Simulation summary

| compound | symmetry | case | functional | isotropic ¹¹B hyperfine coupling a [MHz] | axial ¹¹B hyperfine coupling b (A∥ = a + 2b) [MHz] | quadrupole coupling eQVzz/h of ¹¹B [MHz] | net spin on the atom (in its Voronoi cell) [electrons] |
|---|---|---|---|---|---|---|---|
| boron nitride (BN) | F-43m | N_B center, charge -1, spin 1/2, about Cs symmetry, nucleus: B with 4 N at 1.54 to 1.56 Å, 4.23 Å from the atom with the most spin, mean of 2 alike | DD-PBE0 on HSE06 geometries | 3.17 | 0.96 | 0.16 | 0.004 |